Calculated properties

Calculations on Fe diffusion by exchange with a vacancy in titanium disilicide (Fddd) (replacing titanium, with a titanium-site vacancy as its partner, axes labelled in order of increasing length a, b, c) with optB86b-vdW on r2SCAN geometries yield a magnetic moment of Fe at the transition state of 0.0 μB.